Computed values

PBEsol gives the band of the bend of CH bonded to two C and Ru (the 2nd highest in wavenumber of 5 such; one mode per cell) at the reacting site after the step O-H* + RuCp2 → O-Ru(C5H5)* + CpH on α-cristobalite SiO2(101) with 4.9 single silanols per nm² (1.6 nm² cell) (remark: such values missed their lab check in r2SCAN+rVV10; the product may have lower forms) a vibrational frequency in the harmonic approximation of 1212 cm⁻¹. HSE06 at r2SCAN's lattice predicts that Si on Hf's site next to interstitial H in HfO2 in Pca21 (charge +1, C1 symmetry, local vibrational mode: the highest of 2, mainly a stretch of O-H) (remark: rough, as the stretch pulls hard on its neighbours) has a vibrational frequency in the harmonic approximation of 3557 cm⁻¹. rev-vdW-DF2 predicts that the band of the wag of CH2 bonded to C and Si (mixed with the rock of CH3 bonded to C; one mode per cell) at the reacting site after the step Si-H* + Si(nPr)Cl3 → Si-Si(nPr)Cl2* + HCl on (2×1)-reconstructed Si(100) surface with each dimer atom capped by a single H (1.2 nm² supercell) (remark: the product may have lower forms) has a vibrational frequency in the harmonic approximation of 1174 cm⁻¹. RPBE at r2SCAN's lattice predicts that the complex formed by a substitutional P impurity at the Ge site and a H interstitial in zincblende SiGe (an ordered alloy, charge 0, C3v symmetry, local vibrational mode: the 3rd highest of 4, 2-fold degenerate) has an ω_harm (64-site cell, 1 k-point) of 439 cm⁻¹. RPBE at r2SCAN's lattice predicts that the complex formed by a substitutional Sc impurity at the Si site and a H interstitial in 4H-SiC (4H polytype, charge -2, Cs symmetry, local vibrational mode: the 2nd highest of 3) has an ω_harm (96-site cell, 1 k-point) of 1303 cm⁻¹. r2SCAN+rVV10 gives the band of the O-H stretch of OH bonded to two Al (the higher in wavenumber of 2 such; 2 modes per cell) at the reacting site before the step O-H* + SiH2Cl2 → O-SiH2Cl* + HCl on hydroxylated α-Al2O3(0001), with 15.3 bridging OH per nm² (1.4 nm² cell) (remark: such values missed their lab check in r2SCAN+rVV10) a harmonic vibrational frequency (intensity-weighted average) of 3865 cm⁻¹, a Morse estimate of the anharmonic vibrational wave number of 3678 cm⁻¹ and a ν̃_harm with H replaced by ²H of 2813 cm⁻¹. PBEsol gives the band of the symmetric Hf-Cl stretch of Cl bonded to Hf (one mode per cell) at the reacting site after the step O-H* + HfCl4 → O-HfCl3* + HCl on hydroxylated bixbyite-type In2O3(111) (3.4 bridging OH nm⁻²) (1.8 nm² supercell) (remark: such values missed their lab check in r2SCAN+rVV10; the product may have lower forms; less sure, as it couples to atoms that were held) a vibrational frequency in the harmonic approximation of 325 cm⁻¹. r2SCAN gives the complex formed by As on the Ga site and a substitutional O impurity at the As site in GaAs (charge -1, Cs symmetry, local vibrational mode: the 2nd highest of 2) (remark: may depend on the cell's size and k-points) a vibrational frequency in the harmonic approximation of 361 cm⁻¹ and a ¹⁸O-labelled mode wavenumber in the harmonic approximation (label replacing the ¹⁶O of the defect) of 349 cm⁻¹. ωB97X-D3(BJ) gives gaseous PH(OH) (name: hydrido(hydroxo)phosphorus) a harmonic normal-mode frequency no. 1 of 6 counted from the lowest of 441 cm⁻¹, a harmonic normal-mode frequency no. 2 of 6 counted from the lowest of 857 cm⁻¹, a harmonic normal-mode frequency no. 3 of 6 counted from the lowest of 920 cm⁻¹, a harmonic normal-mode frequency no. 4 of 6 counted from the lowest of 1120 cm⁻¹, a harmonic normal-mode frequency no. 5 of 6 counted from the lowest of 2418 cm⁻¹ and a harmonic normal-mode frequency no. 6 of 6 counted from the lowest of 3872 cm⁻¹. PBEsol at r2SCAN's lattice predicts that a native N interstitial in zincblende BN (charge -1, D2d symmetry, local vibrational mode: the 2nd highest of 2, degenerate) has a vibrational frequency in the harmonic approximation of 1495 cm⁻¹. PBEsol gives the band of the antisymmetric Al-N stretch of NH bonded to three Al (mixed with the skeletal bend at NH bonded to three Al; skeletal bend at Al bonded to F and three N; 7 modes per cell) on AlN(10-10), with one F on each top Al and one H on each top N (0.9 nm² supercell) a harmonic vibrational frequency (intensity-weighted average) of 638 cm⁻¹. PBEsol at r2SCAN's lattice gives the complex formed by a substitutional C impurity at the O site and a substitutional N impurity at the O site in beta-Ga2O3 in C2/m (charge +3, at a 3-fold site of O, C1 symmetry, local vibrational mode: the 2nd highest of 2, mainly a stretch of O-C) (remark: its lab check passed, but had no case like this; the structure may be metastable in r2SCAN) a vibrational frequency in the harmonic approximation of 1063 cm⁻¹.